orthorhombic ordered Sc₀.₈In₀.₂N (space group Immm, No. 71) by DFT-PBE (remark: doubtful) -> static permittivity 51.4
IrCo3Si4 (space group R3), Ge substituting for Si (next to 6 Co, 1 Ir and 6 Si), 6.25% Ge by DFT-r2SCAN -> computed gap between filled and empty levels 0.000 eV
(100) orthorhombic In₃PAsSb surface (space group Imm2, No. 44), 8.9-Å-thick slab by SCAN -> ionization energy 4.83 eV
monoclinic ordered TiGe₀.₅Si₁.₅ (space group C2, No. 5) by WC -> density of states within about 0.2 eV of the Fermi level 0.363 states/eV per atom
KPd2O3 (space group R-3m), Sr substituting for K, 1 in 8 by r²SCAN+rVV10 -> net spin moment of the cell 1 μB, largest spin moment on one atom 0.194 μB
monoclinic CaMg₂AsN (space group C2/m, No. 12) by PET-MAD-S 1.6 (machine-learned potential) -> bulk modulus 53 GPa
trigonal ordered Sn₀.₂₅Si₀.₇₅C (space group P3m1, No. 156) by DFT-PBEsol -> energy of formation 0.11 eV/atom
monoclinic Cd₂ZnTe₃ (space group Cc, No. 9) by Stillinger-Weber (force field) -> volume 32.0 Å³/atom
(100) monoclinic Sc₂O₃ surface (space group C2/m, No. 12), 22.5-Å-thick slab by DFT-HSE06 -> electron affinity 2.01 eV
YGaInN3 (space group Cm) by MACE-MPA-0+D3(BJ) (machine-learned potential) -> volume 14.8 Å³/atom
AlCu, (001) slab, about 13 Å thick, orientation given in the ordered crystal's axes, with silver in place of the outermost copper by PBE+D3(BJ) -> work function 4.07 eV
HfZrNbN3 (space group I4mm) by DFT-PBEsol -> density of states within about 0.4 eV of the Fermi level 0.347 states/eV per atom
(110) cubic GaN surface, 4.8-Å-thick slab by DFT-PBE -> electron affinity 4.26 eV; vs observed: GaN (P63mc): electron affinity 4.11 eV (n-type)
cubic KB₃H₃ (space group Fm-3m, No. 225), Sr dopant on a K site (Sr_K), sublattice concentration 1/8 by DFT (LDA) (remark: doubtful: the moment doesn't fit the electron count, so bands are partly filled on this k-mesh) -> net spin moment of the cell 0.779 μB, largest spin moment on one atom 0.142 μB
orthorhombic SrGa₂Se₄ (space group Cccm, No. 66), neutral interstitial Ar atom (Arᵢ), 28-atom supercell, elemental reference states by PBEsol+D3 (remark: doubtful: it includes the strain energy of another functional's geometry) -> defect formation energy 0.31 eV
rock-salt ZrN (space group Fm-3m), O substituting for N, 1 in 16 by DFT-PBE -> substitution energy -1.50 eV